ordered In0.3Ga0.5Al0.2Sb (Pm, #6); r2SCAN meta-GGA; energy of mixing from Ga4AlSb5 and In4AlSb5 in the Cm structure 8.252 meV/atom
In5Ga3Al2Sb10 (Pm); HSE06 hybrid DFT (remark: doubtful: it includes the strain energy of another functional's geometry); energy of mixing from Ga4AlSb5 and In4AlSb5 in the Cm structure 8.947 meV/atom
ordered In0.6Ga0.2Al0.2Sb (Pm, #6); HSE06 hybrid DFT (remark: doubtful: it includes the strain energy of another functional's geometry); energy of mixing from Ga4AlSb5 and In4AlSb5 in the Cm structure 7.211 meV/atom